Within HSE06, triclinic GaAlIn2Se6 [P1] (under uniaxial strain of +0.75% in the [001] direction) is found to have a lattice parameter along the a axis of 6.969 Å, a lattice parameter b of 6.984 Å, a cell parameter along the c axis of 7.060 Å, a theoretical density of 4.793 g/cc, a mean distance to the closest neighbouring atom of 2.413 Å and a d_min(Se–first shell) of 2.321 Å.
monoclinic Au2VNb3 [Pm] was studied in r2SCAN, where its lattice parameter along the a axis equals 4.256 Å, its lattice parameter b equals 3.514 Å, its cell parameter along the c axis equals 7.097 Å, its theoretical density equals 11.87 g/cc and its mean distance to the closest neighbouring atom equals 2.761 Å.
Within r2SCAN, trigonal ordered Al0.5Ga0.5N [P-3m1] is found to have a lattice parameter along the a axis of 2.920 Å, a cell parameter along the c axis of 14.33 Å, a theoretical density of 5.871 g/cc and a mean distance to the closest neighbouring atom of 2.059 Å.
When K2SnCl6 (Fm-3m) is measured, a = 10 Å (cubic) and the density is 2.71 g/cm³ (cubic). Within r2SCAN, cubic potassium hexachlorostannate(IV) is found to have a lattice parameter along the a axis of 10.01 Å, a theoretical density of 2.717 g/cc and a mean distance to the closest neighbouring atom of 2.685 Å.